DFT results

Ag3CrF7 in Cm / r2SCAN+U / average QTAIM charge of Ag 0.96 e / average QTAIM charge of Cr 2.08 e / average QTAIM charge of F -0.71 e
CsF6Se in R-3m / r2SCAN / average QTAIM charge of Cs 0.97 e / average QTAIM charge of Se 2.78 e / average QTAIM charge of F -0.62 e
LaPdGaN in P4/nmm / r2SCAN / average QTAIM charge of La 1.78 e / average QTAIM charge of Pd -0.59 e / average QTAIM charge of Ga 0.55 e / average QTAIM charge of N -1.74 e
Mg2HfFe9 in R-3m / r2SCAN / average QTAIM charge of Mg 1.56 e / average QTAIM charge of Hf 1.59 e / average QTAIM charge of Fe -0.52 e
AgAuCl6Rb2 in I4/mmm / r2SCAN+rVV10 / average QTAIM charge of Rb 0.89 e / average QTAIM charge of Ag 0.71 e / average QTAIM charge of Au 0.78 e / average QTAIM charge of Cl -0.55 e
HfZr2O in Pnna / r2SCAN / average QTAIM charge of Hf 0.22 e / average QTAIM charge of Zr 0.64 e / average QTAIM charge of O -1.51 e
MoTa2 in I4/mmm / r2SCAN / average QTAIM charge of Ta 0.30 e / average QTAIM charge of Mo -0.61 e
PbSnTe2 in R3m / r2SCAN+rVV10 / average QTAIM charge of Pb 0.67 e / average QTAIM charge of Sn 0.70 e / average QTAIM charge of Te -0.69 e
GaZnZr in Pnma / r2SCAN / average QTAIM charge of Zr 1.34 e / average QTAIM charge of Zn -0.51 e / average QTAIM charge of Ga -0.83 e
AlIn3Sc4 in P4/mmm / r2SCAN / average QTAIM charge of Sc 1.26 e / average QTAIM charge of In -1.22 e / average QTAIM charge of Al -1.37 e
C14H13O5P in P-1 / r2SCAN+rVV10 / average QTAIM charge of C 0.05 e / average QTAIM charge of H 0.20 e / average QTAIM charge of P 3.63 e / average QTAIM charge of O -1.39 e
Al6CrZr in P4/mmm / r2SCAN / average QTAIM charge of Zr 0.81 e / average QTAIM charge of Cr -0.19 e / average QTAIM charge of Al -0.10 e
Ga3Ni3Zn in R-3m / r2SCAN / average QTAIM charge of Ni -0.36 e / average QTAIM charge of Zn 0.27 e / average QTAIM charge of Ga 0.27 e
C3Hf2S3Zr4 in C2/c / r2SCAN / average QTAIM charge of Hf 1.89 e / average QTAIM charge of Zr 1.80 e / average QTAIM charge of C -2.24 e / average QTAIM charge of S -1.42 e
Ag2Br5La in C2/c / r2SCAN+rVV10 / average QTAIM charge of Ag 0.52 e / average QTAIM charge of La 2.01 e / average QTAIM charge of Br -0.61 e
CeCuNTe in P4/nmm / r2SCAN / average QTAIM charge of Ce 1.96 e / average QTAIM charge of Cu 0.23 e / average QTAIM charge of N -1.45 e / average QTAIM charge of Te -0.75 e
Rb3Te3Zr in C2/m / r2SCAN+rVV10 / average QTAIM charge of Rb 0.79 e / average QTAIM charge of Zr 1.44 e / average QTAIM charge of Te -1.27 e
F6KNa2Rh in P2_1/c / r2SCAN / average QTAIM charge of K 0.90 e / average QTAIM charge of Na 0.91 e / average QTAIM charge of Rh 1.65 e / average QTAIM charge of F -0.73 e
CsPu2Cl7 in Cmmm / r2SCAN+U / average QTAIM charge of Cs 0.92 e / average QTAIM charge of Pu 2.09 e / average QTAIM charge of Cl -0.73 e
Cs2K3TlCl6 in C2/m / r2SCAN+rVV10 / average QTAIM charge of Cs 0.84 e / average QTAIM charge of K 0.85 e / average QTAIM charge of Tl 0.73 e / average QTAIM charge of Cl -0.83 e
MgSr in Pm-3m / r2SCAN / average QTAIM charge of Sr 1.14 e / average QTAIM charge of Mg -1.14 e
Y7Rh2Se2 in Imm2 / r2SCAN / average QTAIM charge of Y 1.30 e / average QTAIM charge of Rh -2.92 e / average QTAIM charge of Se -1.64 e
Au2BaSi in Pm / r2SCAN / average QTAIM charge of Ba 1.42 e / average QTAIM charge of Au -0.95 e / average QTAIM charge of Si 0.47 e
Ta3Mo2Pt in P4/mmm / r2SCAN / average QTAIM charge of Ta 0.87 e / average QTAIM charge of Mo -0.54 e / average QTAIM charge of Pt -1.53 e
Cs2CuPS4 in Fddd / r2SCAN+rVV10 / average QTAIM charge of Cs 0.83 e / average QTAIM charge of Cu 0.47 e / average QTAIM charge of P 1.52 e / average QTAIM charge of S -0.91 e
Br4K3Ra in P6_3/mmc / r2SCAN+rVV10 / average QTAIM charge of K 0.83 e / average QTAIM charge of Ra 1.01 e / average QTAIM charge of Br -0.86 e
NbTaW2 in P4/mmm / r2SCAN / average QTAIM charge of Ta 0.68 e / average QTAIM charge of Nb 0.69 e / average QTAIM charge of W -0.69 e
PuO3 (plutonium trioxide) in Pm-3m / r2SCAN+U / average QTAIM charge of Pu 2.79 e / average QTAIM charge of O -0.93 e
N4OY5 in Immm / r2SCAN / average QTAIM charge of Y 1.91 e / average QTAIM charge of O -1.54 e / average QTAIM charge of N -2.00 e
AlB6Mg2 in Pbam / r2SCAN / average QTAIM charge of Mg 1.69 e / average QTAIM charge of Al 2.29 e / average QTAIM charge of B -0.95 e
Br4LiTlZn in P2_1/m / r2SCAN+rVV10 / average QTAIM charge of Li 0.90 e / average QTAIM charge of Tl 0.73 e / average QTAIM charge of Zn 1.01 e / average QTAIM charge of Br -0.66 e
BaCs2I6Li2 in C2/m / r2SCAN+rVV10 / average QTAIM charge of Cs 0.85 e / average QTAIM charge of Li 0.89 e / average QTAIM charge of Ba 1.51 e / average QTAIM charge of I -0.83 e